With DFT (r2SCAN), we obtain for a complex of added H and an N dangling bond (two Si nearest neighbors) in the vicinity of the Si<sub>3</sub>N<sub>4</sub>/Si(001) interface (within non-crystalline Si<sub>3</sub>N<sub>4</sub>, 3.3 Å from interface no. 2) (remark: one site in one model; a lower structure may be missing; not checked against measurements) a binding energy (positive if bound) relative to a free H atom (Fermi level at the VBM of Si) of 4.22 eV, a binding energy (positive if bound) relative to a free H atom (Fermi level at mid-gap of Si) of 3.84 eV and a binding energy (positive if bound) relative to a free H atom (Fermi level at the CBM of Si) of 3.46 eV.
With HISS, we obtain for a Si vacancy with added H near the interface of SiO2 on Si(001) (model 3) (d<sub>int</sub> = 3.4 Å (in Si, from interface #1)) (remark: one site in one model; includes a wider rearrangement of the stack; its rebonding leaves an atom further out short of a bond; not checked against measurements) a binding energy (positive if bound) relative to a free H atom (charge -1 before and after) of 3.06 eV and a binding energy (positive if bound) relative to a free H atom (Fermi level at the CBM of Si) of 3.06 eV.
Calculations on substitutional nitrogen (N_O) with additional hydrogen near the a-Al<sub>2</sub>O<sub>3</sub>/a-InGaZnO<sub>4</sub> heterointerface (within non-crystalline InGaZnO<sub>4</sub>, 0.6 Å from interface no. 2) with DFT (r2SCAN) (remark: one site in one model; the passivant doesn't stay bonded at the defect; not checked against measurements) yield a binding energy (positive if bound) relative to a free H atom (charge +1 before and after) of 3.54 eV.
Calculations on the P_Si–H complex near the interface between SiO<sub>2</sub> and the polar faces of 4H-SiC (at a depth of 3.2 Å in 4H-SiC, measured from interface 1 between its Si face (0001) and SiO<sub>2</sub>) with HISS (remark: one site in one model; not checked against measurements) yield a binding energy (positive if bound) relative to a free H atom (charge +1 before and after) of -0.06 eV, a binding energy (positive if bound) relative to a free H atom (charge 0 before and after) of 2.15 eV, a binding energy (positive if bound) relative to a free H atom (Fermi level at mid-gap of 4H-SiC) of 0.09 eV and a binding energy (positive if bound) relative to a free H atom (Fermi level at the CBM of 4H-SiC) of 1.93 eV.
Calculations on Si on Ga's site with added H near the interface of Si3N4 on the polar faces of GaN (0.8 Å inside GaN from interface 1, Si<sub>3</sub>N<sub>4</sub>/GaN on the (0001) Ga face) with hybrid DFT (HSE06) (remark: one site in one model; its depth differs with its charge; not checked against measurements) yield a binding energy (positive if bound) relative to a free H atom (Fermi level at the VBM of GaN) of 4.77 eV and a binding energy (positive if bound) relative to a free H atom (Fermi level at mid-gap of GaN) of 3.16 eV.
Calculations on a V_S–H pair near the amorphous HfO<sub>2</sub>/1L MoS<sub>2</sub> heterointerface (1.5 Å from interface 1 in monolayer MoS<sub>2</sub>) with HISS (remark: one site in one model; not checked against measurements) yield a binding energy (positive if bound) relative to a free H atom (charge -2 before and after) of 2.26 eV.
Calculations on oxygen-vacancy–hydrogen complex near the interface of an amorphous La<sub>2</sub>O<sub>3</sub> film on amorphous SiO<sub>2</sub> (within non-crystalline La<sub>2</sub>O<sub>3</sub>, 0.5 Å from interface no. 1) with HISS (remark: one site in one model; the defect moves or rebonds away from this site; a lower state of another sort isn't counted; a lower structure may be missing; the passivant doesn't stay bonded at the defect; a nearby site is lower; includes a wider rearrangement of the stack; an unsure charge correction; not checked against measurements) yield a binding energy (positive if bound) relative to a free H atom (Fermi level at the VBM of amorphous La2O3) of 6.19 eV.
Calculations on a Si dangling bond (backed by two Si and one Ge) with added H near the interface of nitrided SiO2 on Si0.75Ge0.25(110) strained to Si (0.7 Å into the Si0.75Ge0.25 from interface 1) with hybrid DFT (HSE06) (remark: one site in one model; a lower structure may be missing; this method missed its lab check) yield a binding energy (positive if bound) relative to a free H atom (charge 0 before and after) of 3.43 eV, a binding energy (positive if bound) relative to a free H atom (Fermi level at the VBM of Si0.75Ge0.25) of 3.43 eV, a binding energy (positive if bound) relative to a free H atom (Fermi level at mid-gap of Si0.75Ge0.25) of 3.43 eV and a binding energy (positive if bound) relative to a free H atom (Fermi level at the CBM of Si0.75Ge0.25) of 3.21 eV.
With HISS, we obtain for a Si dangling bond with three N back-bonds plus an added H atom near the interface between Si<sub>3</sub>N<sub>4</sub> and the polar faces of Al<sub>0.25</sub>Ga<sub>0.75</sub>N (a-Si<sub>3</sub>N<sub>4</sub>/Al<sub>0.25</sub>Ga<sub>0.75</sub>N(000-1) N-face, interface 2, 5.1 Å into the a-Si<sub>3</sub>N<sub>4</sub>) (remark: one site in one model; a lower structure may be missing; not checked against measurements) a binding energy (positive if bound) relative to a free H atom (Fermi level at mid-gap of Al0.25Ga0.75N) of 4.10 eV and a binding energy (positive if bound) relative to a free H atom (Fermi level at the CBM of Al0.25Ga0.75N) of 3.25 eV.
Calculations on an O vacancy with added H near the interface of Al2O3 on In-terminated InP(001) (0.1 Å into the amorphous Al2O3 from interface 1, the upper cation-terminated (001) face of InP against Al2O3) with DFT (r2SCAN) (remark: one site in one model; includes a wider rearrangement of the stack; the passivant doesn't stay bonded at the defect; a nearby site is lower; a lower state of another sort isn't counted; not checked against measurements) yield a binding energy (positive if bound) relative to a free H atom (Fermi level at mid-gap of InP) of 3.34 eV.
With HISS, we obtain for N substituting for O together with added H near the amorphous SiO<sub>2</sub>/amorphous InGaZnO<sub>4</sub> interface (structural model 2) (within non-crystalline InGaZnO<sub>4</sub>, 3.5 Å from interface no. 2) (remark: one site in one model; includes a wider rearrangement of the stack; an unsure charge correction; its depth differs with its charge; the passivant doesn't stay bonded at the defect; not checked against measurements) a binding energy (positive if bound) relative to a free H atom (charge +5 before and after) of 3.87 eV, a binding energy (positive if bound) relative to a free H atom (charge +4 before and after) of 4.05 eV and a binding energy (positive if bound) relative to a free H atom (Fermi level at the VBM of amorphous InGaZnO4) of 5.33 eV.
With HISS, we obtain for substitutional carbon (C_O) with additional hydrogen near the a-HfO<sub>2</sub>/a-InGa<sub>3</sub>Zn<sub>2</sub>O<sub>8</sub> heterointerface (within non-crystalline HfO<sub>2</sub>, 0.1 Å from interface no. 1) (remark: one site in one model; not checked against measurements) a binding energy (positive if bound) relative to a free H atom (charge -1 before and after) of 3.77 eV.